Simulation summary

At the r²SCAN level, Ni3Rh2 (space group Immm, orthorhombic) shows an average vacancy-set energy of 1.61 eV. According to r²SCAN, InPd5Y12 (space group Immm, orthorhombic) has an average vacancy-set energy of 1.55 eV. According to r²SCAN, Al5Cu (space group P4/mmm, tetragonal) has an average vacancy-set energy of 0.63 eV. At the r²SCAN level, Nb2Si6Ti (space group C222, orthorhombic) shows an average vacancy-set energy of 2.80 eV. According to r²SCAN, Al2Hf (space group Fd-3m, cubic) has an average vacancy-set energy of 1.58 eV. According to r²SCAN, Al3FeSc4 (space group P4/mmm, tetragonal) has an average vacancy-set energy of 1.18 eV. According to r²SCAN, AlSc2 (space group P6_3/mmc, hexagonal) has an average vacancy-set energy of 1.70 eV. According to r²SCAN, CoSi4 (space group I4/mmm, tetragonal) has an average vacancy-set energy of 1.40 eV.